{"formula": "TiMoC2", "sg": "P63/mmc", "xc": "r2SCAN", "heat of formation [eV/atom]": -0.6}
{"formula": "Al2MgTe4", "sg": "I-42m", "xc": "the study of doping limits (r²SCAN+rVV10, against HSE06's band edges)", "p-type Fermi-level pinning energy above the valence-band maximum [eV]": 0.73, "n-type doping limit below the CBM [eV]": 0.55, "lower of the two doping limits, each measured into the gap from its band edge [eV]": 0.55}
{"formula": "Ga3Ir4Ti", "sg": "Im-3m", "xc": "r2SCAN", "remark": "the magnetic order is undecided", "maximum local magnetic moment [Bohr magnetons]": 0.12, "magnetization [T]": 0.05, "absolute DOS spin polarization at E_F [%]": 29, "FM stabilisation energy against the most favourable competing order [meV per magnetic atom]": 1}
{"formula": "ordered Sb2Te0.5Se2.5", "sg": "P21/c", "xc": "r²SCAN+rVV10", "cell volume per atom [Å^3/atom]": 30}
{"formula": "Be3Ni", "sg": "Immm", "xc": "r2SCAN", "magnetization M [μ_B/atom]": 0.0}
{"formula": "AlMnI3", "sg": "R-3", "xc": "r²SCAN+U+rVV10", "magnetization M [μ_B/atom]": 0.0}
{"formula": "Zr4ScN4", "sg": "I4/m", "xc": "r2SCAN", "magnetization M [μ_B/atom]": 0.0}
{"formula": "ordered Mg0.5Cd0.5S", "sg": "Pna21", "xc": "HSE06", "calculated minimum direct band gap [eV]": 3.32, "calculated band gap in the presence of spin-orbit coupling [eV]": 3.29, "mass per unit volume [g/cc]": 3.47, "energy relative to the most stable decomposition products [meV atom⁻¹]": 7}